Computed values

Ni2LaPC [#63], lattice fixed to that of LaNi2PN
functional: DFT-PBEsol
wavenumber of the lowest-lying optical phonon at the Brillouin zone centre (negative if imaginary): 114.6 cm⁻¹